According to rev-vdW-DF2, cyclo[CH2CHCHCHCHCH] adsorbed on Rh(111) precovered with 7.9 CO per nm² (1.01 nm² of surface per periodic cell) has a shortest bond from adsorbate C to surface Rh of 2.16 Å and a longest C-C bond length within the adsorbate of 1.50 Å.
At the rev-vdW-DF2 level, Al(acac)(CH3)2 adsorbed on Al/Rh-terminated RhAl(110) (acac: acetylacetonate) shows a shortest bond from adsorbate C to surface Rh of 2.18 Å, a shortest bond from adsorbate O to surface Al of 1.88 Å, a shortest bond from adsorbate C to surface Al of 2.54 Å, a Al-C bond length within the adsorbate of 1.96 Å, a longest C-C bond length within the adsorbate of 1.52 Å and a longest Al-O bond length within the adsorbate of 1.87 Å.